Computed values

formula; space group; case; functional; remark; result
IrInAs; F-43m; -; PBE+SOC; -; "density of states within about 0.2 eV of the Fermi level 0.521 states/eV per atom; mean Fermi velocity 5.278 10⁵ m/s"
VTaC2; R-3m; -; PBE; -; "density of states within about 0.2 eV of the Fermi level 0.423 states/eV per atom; mean Fermi velocity 4.760 10⁵ m/s"
HfZrGe2Si2; C2; with the lattice vectors of HfTiGe2Si2; PBE; -; density of states within about 0.2 eV of the Fermi level 0.305 states/eV per atom
TcN; Fm-3m; -; vdW-DF2; -; "density of states within about 0.2 eV of the Fermi level 1.255 states/eV per atom; mean Fermi velocity 3.178 10⁵ m/s; energy relative to the NiAs type structure 348.2 meV/atom"
HfTi2V2N5; Immm; [100], [001] shear strain component = +1.5%; PBEsol; -; "density of states within about 0.2 eV of the Fermi level 0.626 states/eV per atom; energy relative to the unstrained cell 1.481 meV/atom; shear stress 3.322 GPa"
rutile niobium dioxide; -; pressure: 8 GPa; SCAN; -; density of states within about 0.2 eV of the Fermi level 0.422 states/eV per atom
BiPbO2; P63/mmc; -; LDA; -; density of states within about 0.2 eV of the Fermi level 0.486 states/eV per atom
manganese(II) sulfide (MnS); P63/mmc; -; r2SCAN; doubtful; density of states within about 0.2 eV of the Fermi level 0.051 states/eV per atom
tantalum diselenide (TaSe2); -; atomically thin sheet, +1% in-plane biaxial strain; PBE; -; "density of states within about 0.2 eV of the Fermi level 0.856 states/eV per atom; energy relative to the unstrained cell 2.724 meV/atom; mean in-plane stress, positive in tension 1.217 N/m"
B1 neodymium monosulfide; -; -; LDA; -; "density of states within about 0.2 eV of the Fermi level 2.245 states/eV per atom; mean Fermi velocity 0.998 10⁵ m/s; spin polarisation near the Fermi level 90.95 %; largest spin moment on one atom 3.833 μB"
cupric oxide (CuO); P42/mmc; [001] axis strained by +2.4%, remaining dimensions unchanged; PBE; -; "density of states within about 0.2 eV of the Fermi level 0.567 states/eV per atom; mean Fermi velocity 2.922 10⁵ m/s; energy relative to the unstrained cell 6.033 meV/atom; uniaxial stress, positive in tension 7.412 GPa"
θ-Al2Cu; -; pressure: 9 GPa; LDA; -; density of states within about 0.2 eV of the Fermi level 0.320 states/eV per atom